| crystal | theory | remark | valence offset (film less substrate) [eV] | conduction offset (film less substrate) [eV] |
|---|---|---|---|---|
| F4̄3m InAs (110) on I4̄2d CuGaS₂ (110) | r2SCAN+rVV10 with HSE06 band edges | - | 0.239 | -1.65 |
| Cm ScAl₃N₄ (010) [wurtzite (11-20)] on P4₂/mnm SnO₂ (101) | r2SCAN+rVV10 with HSE06 band edges | - | 0.323 | 2.51 |
| F-43m CdTe(100) on I41/a HfGeO4(001) | r2SCAN+rVV10 with HSE06 band edges | - | 3.64 | -1.31 |
| R3̄m Sb₂Te₃ (0001) on Fm3̄m Mg₂Ge (111) | r2SCAN+rVV10 with HSE06 band edges | - | -0.331 | -0.540 |
| R3̄ BiI₃ (0001) on R3̄m Bi₂Se₃ (0001) | r2SCAN+rVV10 with HSE06 band edges | - | -0.909 | 0.871 |
| C2/c ZnSiO₃ (110) on Pnma MoO₃ (100) | r2SCAN+rVV10 with HSE06 band edges | - | 0.938 | 3.28 |
| Pnma YScO₃ (100) on Pnnm InS (100) | r2SCAN+rVV10 with HSE06 band edges | - | -1.06 | 3.36 |
| P3̄m1 CaO₂H₂ (0001) on P3̄m1 MgI₂ (0001) | r2SCAN+rVV10 with HSE06 band edges | - | 0.779 | 2.78 |
| I4₁/amd YPO₄ (100) on I4₁/amd GdVO₄ (100) | r2SCAN+rVV10 with HSE06 band edges | 4f levels left out | 0.0453 | 3.46 |
| Fdd2 Ag₂O₃ (010) on F4̄3m ZnTe (110) | r2SCAN+rVV10 with HSE06 band edges | - | -1.22 | -1.56 |
| I4̄ ZnIn₂Te₄ (100) on F4̄3m ZnTe (110) | r2SCAN+rVV10 with HSE06 band edges | - | 0.0808 | -0.507 |
| Cc Cu2SiS3(010) on Pa-3 MgTe2(110) | r2SCAN+rVV10 with HSE06 band edges | - | -0.331 | 0.433 |
| P6₃/mmc BN (0001) on R3m GeTe (112̄0) | r2SCAN+rVV10 with HSE06 band edges | - | -2.29 | 2.52 |
| F4̄3m TbNiSb (100) on Pm3̄m SrTiO₃ (100), coincidence cell 2 | r2SCAN+rVV10 with HSE06 band edges | 4f levels left out | 3.23 | 0.343 |
| Fm-3m CeO2(111) on Fd-3m Si(111) | r2SCAN+rVV10 with HSE06 band edges | - | -1.81 | 0.555 |
| R3m RbIO₃ (112̄0) on Pn3̄m SiC₂N₄ (100) | r2SCAN+rVV10 with HSE06 band edges | - | -0.594 | -2.57 |